DFT results

When a neutral Mg vacancy (6-fold site) in Mg2Ti3O8 (P63mc) (26-atom cell) is calculated with DFT-PBEsol, the mean radial displacement of the defect's first coordination shell (positive outward) is 0.123 angstrom and the maximum host-atom displacement is 0.170 angstrom.

When a neutral Ga-on-V antisite in Mg2GaVP4 (I-4) (32-atom cell) is calculated with DFT-PBEsol, the mean radial displacement of the defect's first coordination shell (positive outward) is 0.092 angstrom and the maximum host-atom displacement is 0.168 angstrom.

We ran DFT-r2SCAN on a neutral missing Sb atom (next to 1 Al and 3 In) in In2AlSb3 (No. 156) (periodic cell with 24 atoms) and found that its mean radial displacement of the defect's first coordination shell (positive outward) is -0.235 angstrom and its maximum host-atom displacement is 0.828 angstrom.

We ran DFT-PBEsol on a neutral Cu-on-Al antisite in chalcopyrite copper aluminum diselenide (No. 122) (periodic cell with 32 atoms) and found that its mean radial displacement of the defect's first coordination shell (positive outward) is -0.034 angstrom and its maximum host-atom displacement is 0.086 angstrom.

We ran DFT-PBEsol on a neutral missing Se atom in Zn3SeTe2 (No. 119) (periodic cell with 30 atoms) and found that its mean radial displacement of the defect's first coordination shell (positive outward) is 0.027 angstrom and its maximum host-atom displacement is 0.771 angstrom.

When a neutral Al-on-Co antisite in cobalt aluminate spinel (periodic cell with 28 atoms) is calculated with DFT (LDA), the mean radial displacement of the defect's first coordination shell (positive outward) is -0.114 angstrom and the maximum host-atom displacement is 0.118 angstrom.

We ran DFT-PBEsol on a neutral missing Pd atom (site 2 of 2) in PdNiGe (No. 31) (periodic cell with 24 atoms) and found that its mean radial displacement of the defect's first coordination shell (positive outward) is -0.086 angstrom and its maximum host-atom displacement is 0.273 angstrom.

We ran DFT-PBEsol on a neutral missing N atom in NaScNCl (No. 160) (periodic cell with 52 atoms) and found that its mean radial displacement of the defect's first coordination shell (positive outward) is 0.132 angstrom and its maximum host-atom displacement is 0.133 angstrom.